Calculated properties

Sc2SbAs (R-3m) was studied in r²SCAN, where its relative mass taken up as H2 in the first step equals 1.06 %.
TiSi (I4_1/amd) was studied in r²SCAN, where its relative mass taken up as H2 in the first step equals 1.33 %.